Simulation summary

V_O with 2 N substituted for 2 adjacent O near the amorphous SiO₂/amorphous InGaZnO₄ interface (model 2), z = 0.4 Å into amorphous SiO₂, with z = 0 at interface 1 by HSE06 (remark: one site in one model; a nearby site is lower; a lower state of another sort isn't counted; includes a wider rearrangement of the stack; this method missed its lab check) => defect level (+1/0) above E_V of a-InGaZnO₄ 1.06 eV
Cu_Ga near the a-Al₂O₃/a-InGaZnO₄ interface, z = 1.9 Å into amorphous InGaZnO₄, with z = 0 at interface 1 by HSE06 (remark: one site in one model; an unsure charge correction; this method missed its lab check) => defect level (0/-1) above E_V of a-InGaZnO₄ 1.47 eV